Task: estimate the DFT (PBEsol) result for LuS2 [C2/m] (remark: without LO-TO splitting).
Answer: maximum zone-center phonon frequency (no LO-TO splitting) 509 cm^-1

Q: What does DFT (r2SCAN) give for ordered Mg0.4Cd0.6Se0.2S0.8 [#8]?
A: The cell volume per atom is 24.9 Å³/atom.